{"compound": "Ga2Pt2Ca", "space_group": "P4/nmm, No. 129", "method": "DFT (r2SCAN)", "imaginary dielectric function ε2 (interband only) at 3 eV": 6.9, "imaginary dielectric function ε2 (interband only) at 5 eV": 6.2}